Computed values

With LAK on r2SCAN geometries, we obtain for an In atom (neighbours O at 2.06, 2.08, 2.14, 2.22 and 2.34 Å; nearest metal Ga at 3.03 Å; 4.93 Å from the defect) at an O vacancy holding one H (charge 0; as H on metal; the missing O was bonded to 2 In and 1 Zn; nearest metals In at 1.9 Å, In at 2.1 Å, Zn at 2.1 Å, Ga at 3.3 Å and Zn at 3.4 Å) in InGaZnO₄ (amorphous, quench rate = 3 K/ps) (remark: not checked against measurements; a learned potential made the glass; it may ionize in a larger cell; the isotropic part lacks core polarization; this form is never the stable one in HSE06) an a_iso(¹¹⁵In) of 132 MHz, a principal ¹¹⁵In hyperfine coupling constant of least magnitude of 131 MHz, a middle eigenvalue of the In-115 hyperfine matrix (ordered by magnitude) of 131 MHz and a ¹¹⁵In A-tensor principal value (largest by absolute value) of 135 MHz.
With r²SCAN, we obtain for an In atom (neighbours O at 2.09, 2.10, 2.11, 2.23 and 2.38 Å; nearest metal In at 3.33 Å; 7.32 Å from the defect) at an O vacancy holding one H (charge 0; as H on metal; the missing O was bonded to 3 In; nearest metals In at 2.1 Å, In at 2.2 Å, In at 2.3 Å, Ga at 3.0 Å and Zn at 3.4 Å) in amorphous In-Ga-Zn oxide (In:Ga:Zn = 4:2:3) (remark: not checked against measurements; a learned potential made the glass; it may ionize in a larger cell; this method's Ga and In couplings were 30 to 70% too small in two measured radicals; the isotropic part lacks core polarization; this form is never the stable one in HSE06) an a_iso(¹¹⁵In) of 101 MHz, a principal ¹¹⁵In hyperfine coupling constant of least magnitude of 101 MHz, a middle eigenvalue of the In-115 hyperfine matrix (ordered by magnitude) of 101 MHz and a ¹¹⁵In A-tensor principal value (largest by absolute value) of 102 MHz.